{"compound": "dissociation of adsorbed MoF₂ into adsorbed MoF and F on Mo(111)", "method": "harmonic transition-state theory on rev-vdW-DF2", "remark": "this method missed its lab check on barriers", "log₁₀ of the forward rate constant kf (s⁻¹) at 200 °C": 9.8, "log₁₀ of the forward rate constant kf (s⁻¹) at 300 °C": 10.4, "log₁₀ of the forward rate constant kf (s⁻¹) at 400 °C": 10.8, "log10 of the reverse reaction rate per site in s⁻¹ at unit coverages and 300 °C": 10.9}
{"compound": "the reaction Ru(acac)2(CO)2* + H* → Ru(acac)(CO)2* + Hacac* on Ru(0001) precovered with 5.0 H per nm²", "system": "1.59 nm² cell, Hacac: acetylacetone (enol), acac: acetylacetonate", "method": "harmonic transition-state theory on r2SCAN+rVV10//rev-vdW-DF2", "remark": "the same calculation in rev-vdW-DF2 missed its lab check on clean surfaces' barriers; the search may have missed a lower arrangement of the layer; only an estimate, as no saddle converged; may be too fast, as any rise to the separated fragments isn't counted", "200 °C forward rate constant per site at unit coverages, log10(k/s⁻¹)": -2.5, "300 °C forward rate constant per site at unit coverages, log10(k/s⁻¹)": 0.4, "400 °C forward rate constant per site at unit coverages, log10(k/s⁻¹)": 2.4}